1. VMo3S7Se [Cm], -3% uniaxial strain along [001], other dimensions held: r2SCAN+D3(BJ) calculated band gap 0.00 eV
2. C₄H₅N₃O₂ [P1], 6 GPa: r2SCAN+D3(BJ)-ATM (remark: doubtful) electron effective mass 2.17 m_e